First-principles data

The reaction Mo(CO)6 → MoC6O6* (in which the surface's O-H bond parts) on OH-terminated monoclinic HfO2(-111) (2.3 terminal and 2.3 bridging OH nm⁻²) (slab cell with a surface area of 1.31 nm²) was studied in rev-vdW-DF2//r²SCAN+rVV10 (remark: not checked against measurements), where its ΔEr for forming the adsorbed products from the non-interacting reactants equals -0.75 eV.

Within rev-vdW-DF2//r²SCAN+rVV10, the reaction [C4H7O]* + Mo(CO)6 → [C4H7O]Mo(CO)5* + CO at a full inhibitor layer of butanal (bound by butanal → C4H7O* + ½ H2; 5.6 per nm²), less one molecule per cell, on bare (100) face of TiN (slab cell with a surface area of 1.78 nm²) (remark: not checked against measurements) is found to have a ΔEr for forming the adsorbed products from the non-interacting reactants of 1.70 eV and a ΔEr for non-interacting reactants going to non-interacting products of 1.68 eV.